DFT results

When the O_i–B_Ge complex in zinc-blende Si0.5Ge0.5 (F-43m) (ordered alloy, lowest-energy configuration for each charge state) is calculated with DD-r2SCAN (remark: not checked against measurements), the relaxation volume of the defect with charge -1, electron chemical potential at the VBM is -4.6 Å³, the V_rel (q = -1, EF = CBM) is -1.9 Å³, the biaxial strain coefficient of the formation energy ((001) plane, tensile strain positive) in charge state -1, Fermi energy at the valence-band maximum is 32 meV/%, the minimum ∂E_form/∂ε over orientations, uniaxial tension along [110] with lateral relaxation, charge state -1, Fermi level at Ev is -41 meV/% and the max. dE_f/dε over orientations (uniaxial stress ∥ [110], tensile ε > 0, q = -1, EF = E_VBM) is 72 meV/%.
We ran DD-r2SCAN on Pd_i in elemental silicon-I (charge-state-specific ground-state geometry) and found that its Ω_rel at q = 0 is 7.7 Å³, its slope of the defect formation energy versus biaxial strain in the (001) plane (tensile positive) for charge state 0 is -60 meV/% and its dE_f/dε (uniaxial stress ∥ [110], tensile ε > 0, q = 0) is -28 meV/%.
When Ga_Co in fluorite-type cobalt disilicide (Fm-3m) is calculated with DFT (PBEsol) (remark: not checked against measurements), the relaxation volume is 9.6 Å³, the strain derivative of the formation energy under tensile biaxial strain in the (001) plane is -91 meV/% and the dE_f/dε (uniaxial stress ∥ [100], tensile ε > 0) is -28 meV/%.
When interstitial B in monoclinic HfO2 (P21/c) (in its lowest form at each charge) is calculated with DD-r2SCAN (remark: not checked against measurements), the relaxation volume of the defect with charge -1, electron chemical potential at the VBM is 3.9 Å³, the V_rel (q = -1, EF = CBM) is 2.7 Å³, the biaxial strain coefficient of the formation energy ((001) plane, tensile strain positive) in charge state -1, Fermi energy at the valence-band maximum is -224 meV/% and the dE_f/dε (uniaxial stress ∥ [100], tensile ε > 0, q = -1, EF = E_VBM) is -40 meV/%.
When Cu on Si's site in 4H-SiC (P63mc) (in its lowest form at each charge) is calculated with HSE06 hybrid DFT (remark: not checked against measurements), the relaxation volume of the defect with charge -1, electron chemical potential at the VBM is 3.8 Å³, the V_rel (q = -1, EF = CBM) is 3.5 Å³, the biaxial strain coefficient of the formation energy ((001) plane, tensile strain positive) in charge state -1, Fermi energy at the valence-band maximum is 1 meV/% and the dE_f/dε (uniaxial stress ∥ [100], tensile ε > 0, q = -1, EF = E_VBM) is 0 meV/%.
We ran HSE06 hybrid DFT on Ag_i in wurtzite gallium mononitride (P63mc) (charge-state-specific ground-state geometry) (remark: not checked against measurements) and found that its relaxation volume of the defect with charge +1, electron chemical potential at the VBM is 19.5 Å³, its V_rel (q = +1, EF = CBM) is 25.6 Å³, its biaxial strain coefficient of the formation energy ((001) plane, tensile strain positive) in charge state +1, Fermi energy at the valence-band maximum is -323 meV/%, its minimum ∂E_form/∂ε over orientations, uniaxial tension along [100] with lateral relaxation, charge state +1, Fermi level at Ev is -115 meV/% and its max. dE_f/dε over orientations (uniaxial stress ∥ [100], tensile ε > 0, q = +1, EF = E_VBM) is -99 meV/%.
We ran DD-r2SCAN on Li on Ga's site in β-Ga2O3 (C2/m) (in its lowest form at each charge) (remark: not checked against measurements) and found that its relaxation volume of the defect with charge -1, electron chemical potential at the VBM is 1.5 Å³ and its V_rel (q = -1, EF = CBM) is -5.7 Å³.
We ran r2SCAN meta-GGA on the H_i–Mg_Al complex in α-aluminum(III) oxide (charge-state-specific ground-state geometry) (remark: the pair may not be bound; not checked against measurements) and found that its relaxation volume of the defect with charge -2, electron chemical potential at the VBM is 10.5 Å³, its V_rel (q = -2, EF = CBM) is -5.4 Å³, its biaxial strain coefficient of the formation energy ((001) plane, tensile strain positive) in charge state -2, Fermi energy at the valence-band maximum is -575 meV/%, its minimum ∂E_form/∂ε over orientations, uniaxial tension along [100] with lateral relaxation, charge state -2, Fermi level at Ev is -227 meV/% and its max. dE_f/dε over orientations (uniaxial stress ∥ [100], tensile ε > 0, q = -2, EF = E_VBM) is -187 meV/%.
When O migration by the interstitial mechanism in Os (P63/mmc) (at the highest saddle for diffusion along [001], O next to 3 Os) is calculated with r2SCAN meta-GGA (remark: rough, from a coarse k-mesh), the relaxation volume is 11.0 Å³.
When the v_Ru–Ga_Ru complex in hcp elemental ruthenium (at the global minimum of its migration energy profile) is calculated with RPBE (remark: a rival form or path lies close; the same calculation in PBEsol missed its lab check), the relaxation volume is -2.8 Å³.
We ran HSE06 hybrid DFT on Cd on Si's site in alpha-quartz SiO2 (P3221) (in its lowest form at each charge) (remark: not checked against measurements) and found that its relaxation volume of the defect with charge -2, electron chemical potential at the VBM is 24.1 Å³, its V_rel (q = -2, EF = CBM) is -9.5 Å³, its biaxial strain coefficient of the formation energy ((001) plane, tensile strain positive) in charge state -2, Fermi energy at the valence-band maximum is -108 meV/%, its minimum ∂E_form/∂ε over orientations, uniaxial tension along [100] with lateral relaxation, charge state -2, Fermi level at Ev is -76 meV/% and its max. dE_f/dε over orientations (uniaxial stress ∥ [100], tensile ε > 0, q = -2, EF = E_VBM) is -3 meV/%.
When B on C's site next to Mg on C's site in C (Fd-3m) (in its lowest form at each charge) is calculated with HSE06 hybrid DFT, the relaxation volume of the defect with charge -1, electron chemical potential at the VBM is 11.2 Å³, the V_rel (q = -1, EF = CBM) is 10.3 Å³, the biaxial strain coefficient of the formation energy ((001) plane, tensile strain positive) in charge state -1, Fermi energy at the valence-band maximum is -578 meV/%, the minimum ∂E_form/∂ε over orientations, uniaxial tension along [110] with lateral relaxation, charge state -1, Fermi level at Ev is -333 meV/% and the max. dE_f/dε over orientations (uniaxial stress ∥ [110], tensile ε > 0, q = -1, EF = E_VBM) is -239 meV/%.
We ran r2SCAN meta-GGA on Zn_i in germanium-I (at the global minimum of its migration energy profile) (remark: this method missed its lab check) and found that its relaxation volume of the defect with charge +2, electron chemical potential at the VBM is 17.4 Å³ and its V_rel (q = +2, EF = CBM) is 32.3 Å³.
When C on N's site in beta-Si3N4 (P63/m) (in its lowest form at each charge) is calculated with r2SCAN meta-GGA (remark: not checked against measurements), the relaxation volume of the defect with charge +1, electron chemical potential at the VBM is 1.7 Å³, the V_rel (q = +1, EF = CBM) is 4.0 Å³, the biaxial strain coefficient of the formation energy ((001) plane, tensile strain positive) in charge state +1, Fermi energy at the valence-band maximum is -241 meV/% and the dE_f/dε (uniaxial stress ∥ [100], tensile ε > 0, q = +1, EF = E_VBM) is -70 meV/%.
When B_i in rock-salt titanium(IV) carbide (Fm-3m) (at the global minimum of its migration energy profile) is calculated with r2SCAN meta-GGA (remark: not checked against measurements), the relaxation volume is 6.7 Å³.
We ran DFT (PBEsol) on the v_Ti–Ta_Ti complex in C54-titanium disilicide (at the global minimum of its migration energy profile) (remark: a rival form or path lies close; not checked against measurements) and found that its relaxation volume is -2.3 Å³.
We ran HSE06 hybrid DFT on Al_Sn in cassiterite (tin(IV) oxide) (charge-state-specific ground-state geometry) (remark: not checked against measurements) and found that its relaxation volume of the defect with charge -1, electron chemical potential at the VBM is -7.4 Å³, its V_rel (q = -1, EF = CBM) is -16.2 Å³, its biaxial strain coefficient of the formation energy ((001) plane, tensile strain positive) in charge state -1, Fermi energy at the valence-band maximum is 78 meV/% and its dE_f/dε (uniaxial stress ∥ [100], tensile ε > 0, q = -1, EF = E_VBM) is 16 meV/%.
We ran RPBE on a vacancy of Au in Au (Fm-3m) (remark: the same calculation in PBEsol missed its lab check) and found that its relaxation volume is -6.7 Å³, its strain derivative of the formation energy under tensile biaxial strain in the (111) plane is 29 meV/% and its dE_f/dε (uniaxial stress ∥ [100], tensile ε > 0) is 4 meV/%.
We ran DD-r2SCAN on Co_Ga in indium gallium zinc oxide (P2/m) (cation-ordered structure, lowest-energy configuration for each charge state) (remark: not checked against measurements) and found that its Ω_rel at q = 0 is 0.3 Å³.
We ran HSE06 hybrid DFT on the H_i–H_i complex in cubic boron monoarsenide (charge-state-specific ground-state geometry) (remark: not checked against measurements) and found that its Ω_rel at q = 0 is 11.5 Å³, its slope of the defect formation energy versus biaxial strain in the (001) plane (tensile positive) for charge state 0 is -159 meV/%, its strain derivative of the defect formation energy for uniaxial stress along [110] (tensile strain positive), charge state 0, minimum over defect orientations is -114 meV/% and its dE_f/dε for uniaxial stress ∥ [110] (ε > 0 in tension, q = 0, max. over orientations) is -42 meV/%.
When In_Mo in molybdenum (Im-3m) is calculated with RPBE (remark: the same calculation in PBEsol missed its lab check), the relaxation volume is 4.4 Å³, the strain derivative of the formation energy under tensile biaxial strain in the (110) plane is -76 meV/% and the dE_f/dε (uniaxial stress ∥ [100], tensile ε > 0) is -34 meV/%.
When the bound vacancy–chlorine pair in copper (Fm-3m) (chlorine with 12 Cu in its first coordination shell) is calculated with r2SCAN meta-GGA (remark: rough, from a coarse k-mesh), the relaxation volume is 9.2 Å³.
We ran HSE06 hybrid DFT on the v_Al–Be_Al complex in wurtzite aluminium nitride (P63mc) (at the global minimum of its migration energy profile) (remark: the pair may not be bound; a rival form or path lies close; not checked against measurements) and found that its relaxation volume of the defect with charge -4, electron chemical potential at the VBM is 4.7 Å³ and its V_rel (q = -4, EF = CBM) is -23.3 Å³.
When the v_Ti–Ga_Ti complex in hexagonal close-packed titanium (at the global minimum of its migration energy profile) is calculated with RPBE (remark: a rival form or path lies close; the same calculation in PBEsol missed its lab check), the relaxation volume is -9.7 Å³.